Computed values

HSE predicts that Er replacing Hf (ErHf) in ordered Hf0.5Zr0.5O2 (#65) (remark: a lower state may be missing; the host's gap may be too narrow; not checked against measurements; 4f levels left out) has a (-/+) CTL above the VBM of 0.42 eV and a (-/+) CTL below the CBM of 4.94 eV. DD-r2SCAN predicts that the Zn–vacancy complex (ZnAl–VO) in α-alumina (#167) (lowest-energy configuration for each charge state) (remark: not checked against measurements) has a (0/+) CTL above the VBM of 4.78 eV, a pressure dependence of the (+1/0) level above E_V, d(E_T − E_V)/dP of -15 meV/GPa and a rate of change with pressure of E_C − E_T for the (+1/0) level of 65 meV/GPa.